Computed values

| Crystal | Space group | Case | Method | Remark | Result |
|---|---|---|---|---|---|
| TiSrGe2O7 | C2, monoclinic | - | r2SCAN | - | rms atomic displacement of strontium per Cartesian direction at 298 K 0.088 Å; rms atomic displacement of titanium per Cartesian direction at 298 K 0.067 Å; rms atomic displacement of germanium per Cartesian direction at 298 K 0.064 Å; rms atomic displacement of oxygen per Cartesian direction at 298 K 0.090 Å |
| iridium zinc silicide (Ir2ZnSi) | P4/mmm, tetragonal | - | r2SCAN | - | principal EFG component V_zz at the Ir site 10.4 ×10²¹ V/m²; EFG asymmetry (Ir) 0.00; unsigned quadrupole coupling constant (QCC) of Ir 204 MHz; highest Ir NQR frequency 102 MHz |
| SrCaZn intermetallic | I4mm, tetragonal | - | r2SCAN | - | net magnetization 0.01 μB/atom |
| In2ZnTe3S | P1, triclinic | - | r2SCAN+rVV10 and r2SCAN | - | polaron-renormalized hole effective mass 0.52 m0 |
| AgAu2Sn8 intermetallic | C2/m, monoclinic | - | r2SCAN | - | principal EFG component V_zz at the Au site -7.54 ×10²¹ V/m²; EFG asymmetry (Au) 0.86; unsigned quadrupole coupling constant (QCC) of Au 99.7 MHz; highest Au NQR frequency 55.7 MHz |
| Bi2Te2O5(TeO3)2 | P21/c | holes | HSE06 | The holes are so heavy that they may hop rather than move in bands, which the calculation assumes | S (600 K, doping 1e+18 cm⁻³) 742 μV/K; S (600 K, doping 1e+19 cm⁻³) 543 μV/K; S (600 K, doping 1e+20 cm⁻³) 345 μV/K; S (600 K, doping 1e+21 cm⁻³) 150 μV/K |
| C4H4Li2O6 | C2221 | - | r2SCAN+rVV10 | - | r.m.s. amplitude of vibration of lithium parallel to the a axis at 298 K 0.134 Å; u_rms(Li) along b at 298 K 0.130 Å; 298 K rms displacement ⟨u_c²⟩^(1/2) of lithium atoms 0.143 Å; r.m.s. amplitude of vibration of hydrogen parallel to the a axis at 298 K 0.155 Å; u_rms(H) along b at 298 K 0.175 Å; 298 K rms displacement ⟨u_c²⟩^(1/2) of hydrogen atoms 0.181 Å |
| indium sulfide (InS) | Pnnm, orthorhombic | hole-type charge carriers | r2SCAN+SOC | - | S (600 K, doping 1e+18 cm⁻³) 596 μV/K; S (600 K, doping 1e+19 cm⁻³) 399 μV/K; S (600 K, doping 1e+20 cm⁻³) 211 μV/K; S (600 K, doping 1e+21 cm⁻³) 82 μV/K |